DFT results

Formula; Symmetry; Method; Remark; Heat of formation [eV per atom]
Fe2Ni9Pb; P4/mmm; BEEF-vdW; -; 0.0
ordered Hf0.5Zr0.5MoN2; P3m1; mBEEF; doubtful: it includes the strain energy of another functional's geometry; -0.8